DFT results

According to HISS, In$_2$PbRb$_2$Sn in P4mm (+5.4% shear strain between [001] and [110]) (remark: doubtful) has an electronic density of states near the Fermi level (within about 0.2 eV) of 0.161 states/eV per atom.
According to HSE06, Ag2TlBiCl6 in R3 (+1% biaxial strain in the (0001) plane) has a theoretical E$_g$ of 4.02 eV.
According to HSE06, BaP$_2$Ti$_2$ in I4/mmm has an electronic density of states near the Fermi level (within about 0.2 eV) of 0.577 states/eV per atom.
According to rVV10, Tl2Ga2S3Se in Cm has a conduction-band effective mass of 0.21 m₀.
According to r2SCAN+D3(BJ), ordered Mg$_{0.4}$Zn$_{0.6}$S$_{0.2}$Se$_{0.8}$ in R3m (+1.6% biaxial strain in the (10-10) plane, other dimensions held) has a total energy per atom referenced to zero strain of 5.219 meV atom⁻¹ and an average in-plane stress (tensile positive) of 2.189 GPa.
According to PBEsol, NbRuCu2 in P4/mmm (on the lattice of NbRuIr2) has an in-plane ρλ product of 8.824 10⁻¹⁶ Ω m² and a ρλ along the c-axis of 19.01 10⁻¹⁶ Ω m².
According to r2SCAN, C$_4$CrNb$_3$ in Pm$\bar{3}$m (-2% biaxial strain in the (001) plane) (remark: without LO-TO splitting) has a highest phonon wavenumber at q = 0 (without LO–TO splitting) of 665 cm⁻¹.
At the WC level, RhAu in Fddd shows a total magnetic moment per atom of 0.44 Bohr magnetons per atom.
At the HSE12s level, BaPdCuGa in R3m shows a theoretical E$_g$ of 0.00 eV.
At the SevenNet-l3i5 (machine-learned potential) level, AuCa$_2$NPt in P4/mmm shows a VRH shear modulus G of 33.37 GPa, an isotropic Young's modulus in the Voigt–Reuss–Hill (VRH) scheme of 86.84 GPa, a c$_{11}$ of 98.19 GPa, a c$_{12}$ of 26.86 GPa, a c$_{13}$ of 52.45 GPa and a c$_{33}$ of 289.8 GPa.
According to PBEsol, AlGa$_2$Ir$_2$NiTi$_3$ in Amm2 has a lowest zone-center optical phonon frequency (negative if imaginary) of 100.5 cm⁻¹.
At the r2SCAN+rVV10 level, CrGa$_2$Se$_4$ in P$\bar{3}$m1 (on the lattice of CrGa2S4) shows a lowest zone-center optical phonon frequency (negative if imaginary) of 11.44 cm⁻¹.
According to HSE06, Nb2Pt in P4/nmm has a lowest zone-center optical phonon frequency (negative if imaginary) of 72.53 cm⁻¹.
At the rVV10 level, Sn2ZrF8 in C2/m (remark: without LO-TO splitting) shows a highest phonon wavenumber at q = 0 (without LO–TO splitting) of 566 cm⁻¹.
According to PBEsol, AgAs$_2$CuGa$_4$Te$_4$ in C222 has an average volume per atom of 26.4 Å^3/atom.
At the PBEsol level, V2ZrN in Cmmm shows an electronic density of states near the Fermi level (within about 0.2 eV) of 1.053 states/eV per atom and a ⟨v$_F$⟩ of 2.067 10⁵ m/s.
According to PBEsol, CGeSi$_2$ in Pmm2 (-2.25% uniaxial strain along [010], other dimensions held) (remark: doubtful: the k-mesh, or the interpolation on it, may be too coarse) has an electronic density of states near the Fermi level (within about 0.2 eV) of 0.186 states/eV per atom, a ⟨v$_F$⟩ of 5.429 10⁵ m/s, a ħω_p (directional average) of 3.416 eV, a product of resistivity and electron mean free path, averaged over directions of 25.96 10⁻¹⁶ Ω m², a total energy per atom referenced to zero strain of 4.963 meV atom⁻¹ and a tension-positive uniaxial stress of -4.724 GPa.
According to GW (G0W0@r2SCAN), GaIO$_6$Pb in P312 has a theoretical minimum vertical band gap of 4.434 eV.
At the HISS level, CuGaSr in P4/nmm (on the lattice of SrRhGa) shows an electronic density of states near the Fermi level (within about 0.2 eV) of 0.502 states/eV per atom.
At the r2SCAN level, Cd2Zn3Se3TeS in Cm (remark: doubtful) shows a hole effective mass m$_h$* harmonically averaged over directions of 0.556 m₀.
At the PBEsol level, V$_2$W in Fd$\bar{3}$m (remark: without LO-TO splitting) shows a highest phonon wavenumber at q = 0 (without LO–TO splitting) of 464 cm⁻¹.
At the PBEsol+U level, AgAlPbTe$_3$ in Cm (remark: doubtful) shows a hole effective mass m$_h$* harmonically averaged over directions of 0.689 m₀.
According to SCAN, InNi$_2$Sn in P4/mmm has a theoretical E$_g$ of 0.00 eV.
At the r2SCAN level, Al$_4$NiRhRu$_2$ in Pmm2 shows a theoretical E$_g$ of 0.00 eV.